DFT results

Compound  Symmetry  Case  Method  Remark  Result
ordered Hf₀.₄Zr₀.₆N(001) surface  I4/mmm  d_slab = 11.3 Å  vdW-DF2  doubtful  workfunction 2.89 eV
FrZnAs  P-6m2  (11-20) surface, 8.5 Å film  r2SCAN+SOC  -  electron affinity (EA) 1.95 eV
ZrIn2Al  I4/mmm  (100) surface, 4.1 Å film  DFT-PBEsol  doubtful  density of states within about 0.2 eV of the Fermi energy 0.792 states/eV per atom
In₂Pd₄ZrHf  P6̄m2  neutral native zirconium interstitial, calculated in a cell of 32 atoms  vdW-DF3-opt1  -  density of states within about 0.4 eV of the Fermi energy 0.579 states/eV per atom
scheelite-type barium tungsten oxide  I4₁/a  cerium atom occupying a barium lattice site, substitution level 1/4  DFT-r2SCAN  -  total spin moment per cell 2 μB; largest atomic spin magnetic moment 1.075 μB
CdPdCa(100) surface  Pnma  d_slab = 10.8 Å  optB88-vdW  -  workfunction 4.22 eV
Hg₃STe₂(010) surface  Cmc2₁  d_slab = 11.5 Å  DFT-PBEsol  -  surface energy 0.16 J/m^2
MnGeSe₄  P2/m  atomically thin sheet, thickness of 2 layers  r2SCAN+rVV10  -  workfunction 5.73 eV